[scalar-relativistic CCSD(T)] neutral Si atom interacting with a neutral Au atom in vacuum, lowest electronic state found, relative to the separate atoms (remark: not checked against measurements): interaction energy (0.5 Å apart) = 1595.1 eV, interaction energy (0.6 Å apart) = 886.7 eV, interaction energy (0.7 Å apart) = 528.2 eV, interaction energy (0.8 Å apart) = 327.9 eV, interaction energy (0.9 Å apart) = 205.2 eV, interaction energy (1 Å apart) = 127.3 eV
[scalar-relativistic Hartree-Fock] neutral Na atom interacting with a neutral Mo atom in vacuum, lowest electronic state found, relative to the separate atoms (remark: not checked against measurements): interaction energy (0.5 Å apart) = 940.2 eV, interaction energy (0.6 Å apart) = 517.7 eV, interaction energy (0.7 Å apart) = 302.7 eV, interaction energy (0.8 Å apart) = 190.8 eV, interaction energy (0.9 Å apart) = 128.3 eV, interaction energy (1 Å apart) = 88.96 eV
[scalar-relativistic CCSD(T)] neutral In atom interacting with a neutral Pb atom in vacuum, lowest electronic state found, relative to the separate atoms (remark: not checked against measurements; lacks spin-orbit coupling, which matters here): interaction energy (1.2 Å apart) = 146.6 eV, interaction energy (1.3 Å apart) = 94.75 eV, interaction energy (1.4 Å apart) = 61.38 eV, interaction energy (1.5 Å apart) = 39.88 eV, interaction energy (1.6 Å apart) = 25.90 eV, interaction energy (1.8 Å apart) = 10.62 eV
[scalar-relativistic CCSD(T)] neutral Be atom interacting with a neutral Ni atom in vacuum, lowest electronic state found, relative to the separate atoms (remark: not checked against measurements): interaction energy (0.8 Å apart) = 43.39 eV, interaction energy (0.9 Å apart) = 24.91 eV, interaction energy (1 Å apart) = 14.47 eV, interaction energy (1.1 Å apart) = 8.331 eV, interaction energy (1.2 Å apart) = 4.556 eV, interaction energy (1.3 Å apart) = 2.165 eV
[scalar-relativistic ωB97M-V] neutral O atom interacting with a neutral Ru atom in vacuum, lowest electronic state found, relative to the separate atoms (remark: not checked against measurements): interaction energy (1 Å apart) = 32.42 eV, interaction energy (1.1 Å apart) = 16.04 eV, interaction energy (1.2 Å apart) = 6.504 eV, interaction energy (1.3 Å apart) = 1.095 eV, interaction energy (1.4 Å apart) = -2.088 eV, interaction energy (1.5 Å apart) = -3.661 eV
[scalar-relativistic CCSD(T)] an isolated pair of neutral Ne and Ag atoms, lowest electronic state found, relative to the separate atoms (remark: not checked against measurements): interaction energy (0.5 Å apart) = 932.7 eV, interaction energy (0.6 Å apart) = 520.7 eV, interaction energy (0.7 Å apart) = 308.8 eV, interaction energy (0.8 Å apart) = 191.4 eV, interaction energy (0.9 Å apart) = 122.1 eV, interaction energy (1 Å apart) = 79.20 eV
[scalar-relativistic ωB97M-V] neutral Zn atom interacting with a neutral Au atom in vacuum, lowest electronic state found, relative to the separate atoms (remark: not checked against measurements): interaction energy (0.35 Å apart) = 8247.7 eV, interaction energy (0.4 Å apart) = 5627.7 eV, interaction energy (0.45 Å apart) = 3971.6 eV, interaction energy (0.5 Å apart) = 2856.0 eV, interaction energy (0.6 Å apart) = 1500.7 eV, interaction energy (0.7 Å apart) = 828.3 eV
[scalar-relativistic ωB97M-V] neutral He atom interacting with a neutral Y atom in vacuum, lowest electronic state found, relative to the separate atoms (remark: not checked against measurements): interaction energy (0.07 Å apart) = 9328.1 eV, interaction energy (0.1 Å apart) = 5462.6 eV, interaction energy (0.125 Å apart) = 3793.3 eV, interaction energy (0.15 Å apart) = 2751.4 eV, interaction energy (0.2 Å apart) = 1591.9 eV, interaction energy (0.25 Å apart) = 1020.7 eV
[scalar-relativistic Hartree-Fock] neutral He atom interacting with a neutral Tc atom in vacuum, lowest electronic state found, relative to the separate atoms (remark: not checked against measurements): interaction energy (0.7 Å apart) = 72.54 eV, interaction energy (0.8 Å apart) = 45.72 eV, interaction energy (0.9 Å apart) = 29.64 eV, interaction energy (1 Å apart) = 19.53 eV, interaction energy (1.1 Å apart) = 13.09 eV, interaction energy (1.2 Å apart) = 9.034 eV
[scalar-relativistic CCSD(T)] an isolated pair of neutral S and Ta atoms, lowest electronic state found, relative to the separate atoms (remark: not checked against measurements; lacks spin-orbit coupling, which matters here): interaction energy (0.9 Å apart) = 198.4 eV, interaction energy (1 Å apart) = 124.5 eV, interaction energy (1.2 Å apart) = 50.11 eV, interaction energy (1.3 Å apart) = 31.40 eV, interaction energy (1.4 Å apart) = 17.97 eV, interaction energy (1.5 Å apart) = 9.026 eV
[scalar-relativistic CCSD(T)] neutral Na atom interacting with a neutral Tc atom in vacuum, lowest electronic state found, relative to the separate atoms (remark: not checked against measurements): interaction energy (0.25 Å apart) = 5474.7 eV, interaction energy (0.3 Å apart) = 3563.3 eV, interaction energy (0.35 Å apart) = 2442.8 eV, interaction energy (0.4 Å apart) = 1750.1 eV, interaction energy (0.45 Å apart) = 1286.0 eV, interaction energy (0.5 Å apart) = 944.6 eV
[scalar-relativistic PBE0] an isolated pair of neutral V and Cd atoms, lowest electronic state found, relative to the separate atoms (remark: not checked against measurements): interaction energy (0.6 Å apart) = 1022.5 eV, interaction energy (0.7 Å apart) = 575.5 eV, interaction energy (0.8 Å apart) = 342.3 eV, interaction energy (0.9 Å apart) = 214.2 eV, interaction energy (1 Å apart) = 138.8 eV, interaction energy (1.1 Å apart) = 92.04 eV
[scalar-relativistic PBE0] neutral Al atom interacting with a neutral Sn atom in vacuum, lowest electronic state found, relative to the separate atoms (remark: not checked against measurements; the basis may hold a barely bound electron too tightly): interaction energy (0.4 Å apart) = 2313.3 eV
[scalar-relativistic PBE0] neutral Co atom interacting with a neutral Ba atom in vacuum, lowest electronic state found, relative to the separate atoms (remark: not checked against measurements): interaction energy (0.3 Å apart) = 9130.5 eV, interaction energy (0.35 Å apart) = 6129.4 eV, interaction energy (0.4 Å apart) = 4298.4 eV, interaction energy (0.45 Å apart) = 3041.6 eV, interaction energy (0.5 Å apart) = 2165.7 eV, interaction energy (0.6 Å apart) = 1174.2 eV
[scalar-relativistic Hartree-Fock] neutral K atom interacting with a neutral Ag atom in vacuum, lowest electronic state found, relative to the separate atoms (remark: not checked against measurements): interaction energy (2 Å apart) = 3.419 eV, interaction energy (2.2 Å apart) = 1.702 eV, interaction energy (2.4 Å apart) = 0.740 eV
[scalar-relativistic LDA] neutral Al atom interacting with a neutral V atom in vacuum, lowest electronic state found, relative to the separate atoms (remark: not checked against measurements): interaction energy (1 Å apart) = 64.44 eV, interaction energy (1.1 Å apart) = 39.91 eV, interaction energy (1.2 Å apart) = 25.04 eV, interaction energy (1.3 Å apart) = 15.97 eV, interaction energy (1.4 Å apart) = 10.09 eV, interaction energy (1.5 Å apart) = 6.278 eV
[scalar-relativistic PBE0] neutral Cu atom interacting with a neutral Os atom in vacuum, lowest electronic state found, relative to the separate atoms (remark: not checked against measurements): interaction energy (0.8 Å apart) = 426.3 eV, interaction energy (0.9 Å apart) = 251.0 eV
[scalar-relativistic r2SCAN] an isolated pair of neutral B and Xe atoms, lowest electronic state found, relative to the separate atoms (remark: not checked against measurements): interaction energy (2.8 Å apart) = 0.007 eV, interaction energy (3 Å apart) = -0.028 eV
[scalar-relativistic r2SCAN] an isolated pair of neutral Ca and Br atoms, lowest electronic state found, relative to the separate atoms (remark: not checked against measurements): interaction energy (2 Å apart) = -1.274 eV, interaction energy (2.2 Å apart) = -3.275 eV
[scalar-relativistic LDA] neutral Se atom interacting with a neutral Sn atom in vacuum, lowest electronic state found, relative to the separate atoms (remark: not checked against measurements): interaction energy (0.7 Å apart) = 827.3 eV, interaction energy (0.8 Å apart) = 504.1 eV, interaction energy (0.9 Å apart) = 306.1 eV, interaction energy (1 Å apart) = 188.4 eV, interaction energy (1.1 Å apart) = 118.4 eV, interaction energy (1.2 Å apart) = 75.44 eV
[scalar-relativistic CCSD(T)] an isolated pair of neutral Ni and Y atoms, lowest electronic state found, relative to the separate atoms (remark: not checked against measurements): interaction energy (0.8 Å apart) = 299.1 eV, interaction energy (0.9 Å apart) = 172.9 eV, interaction energy (1.3 Å apart) = 21.50 eV, interaction energy (1.4 Å apart) = 11.78 eV, interaction energy (1.5 Å apart) = 5.813 eV, interaction energy (1.6 Å apart) = 2.198 eV
[scalar-relativistic LDA] neutral Kr atom interacting with a neutral Re atom in vacuum, lowest electronic state found, relative to the separate atoms (remark: not checked against measurements): interaction energy (0.35 Å apart) = 9169.8 eV, interaction energy (0.4 Å apart) = 6285.1 eV, interaction energy (0.45 Å apart) = 4434.6 eV, interaction energy (0.5 Å apart) = 3165.2 eV, interaction energy (0.6 Å apart) = 1657.1 eV, interaction energy (0.7 Å apart) = 935.5 eV
[scalar-relativistic CCSD(T)] an isolated pair of neutral V and Zr atoms, lowest electronic state found, relative to the separate atoms (remark: not checked against measurements; less sure, as one determinant describes the pair poorly): interaction energy (0.8 Å apart) = 304.0 eV, interaction energy (1.5 Å apart) = 5.843 eV, interaction energy (1.8 Å apart) = -1.378 eV
[scalar-relativistic LDA] neutral Tl atom interacting with a neutral Pb atom in vacuum, lowest electronic state found, relative to the separate atoms (remark: not checked against measurements): interaction energy (1 Å apart) = 423.8 eV, interaction energy (1.1 Å apart) = 271.4 eV